Calculated properties

Within r2SCAN+rVV10, rhombohedral Ge1 Ni2 Sr2 in R-3m is found to have a layer thickness between outermost atomic planes of 4.90 Å, a layer strain upon isolation from the bulk of 0.4 %, a d_interlayer (bulk) of 9.00 Å and a distance of closest approach between atoms of different layers of 4.01 Å.